Simulation summary

ωB97M-V/SMD//B3LYP-D4 gives the second transition state in the aqueous cleavage of the Si-O bond of Si(CH3)(OH)2-OSi(OH)3 (a cluster model of a low-k organosilicate) by H3PO4 with H3O⁺ (3 further explicit waters, etchant at 1 mol/L, its parts already together, associative path; at this point: H transfer) a Wiberg bond order (WBO) of the silicon–oxygen bond to the leaving group of 0.43, an IAO charge on the central Si atom of 1.78 e and a partial charge on the leaving oxygen from intrinsic atomic orbital analysis of -0.92 e.
RPBE gives a single Cl adatom on a clean WC(0001) slab terminated by W (remark: not checked against measurements) an E_ad, free-atom reference (negative for exothermic adsorption) of -3.934 eV.
r²SCAN on HSE06 geometries predicts that F_O-Fe_Ga in beta-Ga2O3 (charge +1, spin 5/2, on the O site with 3 Ga at a mean 1.91 Å and the Ga site with 6 O at a mean 2.00 Å, about C1 symmetry, nucleus: O with 2 Ga at 1.84 to 1.96 Å and 1 Fe at 1.93 Å, 1.93 Å from the atom with the most spin) (remark: in a test radical the isotropic part was over 25% off the all-electron value) has a Fermi contact hyperfine coupling a_iso of ¹⁷O of -16.2 MHz and a ¹⁷O anisotropic hfi parameter (A∥ − a)/2 of -2.48 MHz.
ωB97M-V/SMD//B3LYP-D4 with 12 explicit outer waters gives aqueous [Ca(C2O4)(OH)(H2O)5]⁻ (pentagonal bipyramidal, singlet, ligand bound by 1 carboxyl O; ligand, in any protonation state: oxalate) an intrinsic atomic orbital charge summed over the explicit outer waters of -0.29 e.
DD-PBE0 on HSE06 geometries gives La_Hf-Zr_Hf in monoclinic HfO2 (P21/c, monoclinic) (charge 0, spin 1/2, about C1 symmetry, nucleus: Hf with 7 O at 2.03 to 2.22 Å, 3.12 Å from the atom with the most spin) a net unpaired spin inside the atomic Voronoi polyhedron of -0.004 electrons.
RPBE ΔSCF on r²SCAN+rVV10 geometries gives a surface Ti atom (bonded to 5 N, and to I of the adsorbate; level with the adsorbate-free surface's top heavy atom) beside reacted HI (split into I (on Ti) and H (on Ti)) on bare TiN(100) (coverage 0.86 per nm²) (remark: its lab check passed, but had no case like this; other products may be lower) a ΔBE(Ti 2p3/2) vs. the substrate peak of 0.28 eV.
HSE06 predicts that As_Si-Hf_Si in quartz (SiO2) (P3221, trigonal) (ground-state structure at each charge state q) (remark: not checked against measurements) has a lowest principal value of the force dipole tensor at defect charge q = +1, Fermi level at the top of the valence band (positive when it dilates the crystal) of -2.5 eV, an intermediate principal component of the defect elastic dipole in charge state +1, Fermi energy at the valence-band maximum, positive for a defect that expands the host of 3.6 eV and a most positive principal value of the elastic dipole tensor for charge state +1, Fermi level pinned at the VBM (positive for an expansive defect) of 9.0 eV.
PBEsol on rescaled r²SCAN geometries predicts that a N_i center in Ta (Im-3m, cubic) (most favorable site, N 6-fold coordinated to Ta, μ_N referenced to NH3 consumed and H2 formed) (remark: the same calculation in r2SCAN missed its lab check on heats of solution) has a heat of solution without zero-point correction of -1.54 eV and a solution energy including r2SCAN zero-point energy of -1.94 eV.
r²SCAN ΔSCF on HSE06 geometries predicts that an O atom (bonded to 3 Hf at 1.97 to 2.08 Å; 3.0 Å from the defect's centre; 0.6 Å into the amorphous HfO2 from the SiO2/HfO2 interface nearest the channel's upper face) at an O vacancy (charge +2; 1.6 Å into the amorphous HfO2 from the SiO2/HfO2 interface nearest the channel's upper face) in a stack of HfO2/SiO2 gate stack on Si(001) (remark: atoms' shifts narrowly missed their lab check; one small model of the interface; includes a wider rearrangement of the stack; atoms move off their sites; the defect has rebonded away from its first site; a final state kept from drawing electrons into an empty level; includes this model's interface dipole; not converged with the cell's size) has an O 1s core-level shift relative to the mean binding energy inside the defect-free amorphous SiO2 on the channel's upper face of -0.86 eV.
HSE06 ΔSCF on r²SCAN geometries predicts that an O atom (neighbours Ga at 1.87 Å (which has 4 O), Ga at 1.93 Å (4 O), Ga at 1.94 Å (5 O); 2.69 Å from the defect) at an O vacancy (charge +2; the missing O was bonded to 1 In, 2 Ga and 1 Zn; nearest metals Zn at 2.2 Å, Ga at 2.3 Å, Ga at 2.3 Å, In at 2.5 Å and Ga at 3.3 Å) in non-crystalline In–Ga–Zn oxide with [In]:[Ga]:[Zn] = 2:3:1 (remark: not checked against measurements; a learned potential made the glass; includes a lasting rearrangement of the glass; without the cell's charged background, about 0.2 eV higher per unit of positive charge) has a XPS chemical shift ΔE_b of the O 1s level relative to its mean in the defect-free film of 0.92 eV.
r²SCAN-D4//ωB97X-D3(BJ) gives the reactant complex of the gas-phase oxidative addition Rh(MeCp) + CH4 → RhH(MeCp)(CH3) (triplet) (remark: not checked against measurements) a 298 K enthalpy referenced to the isolated reactants of -57.9 kJ mol⁻¹.
r²SCAN gives Nb on Ir's site in amorphous Ir45Ta55 (mean over sites) (remark: this method missed its lab check; a learned potential made the glass; some hops end in hardly any well; some hops differ from the host atom's; only 1 site gave a value; sites were chosen for an easy hop of the host's atom) an activation energy of the vacancy hop relative to that of Ir itself (difference in barriers minus vacancy binding) of -0.56 eV.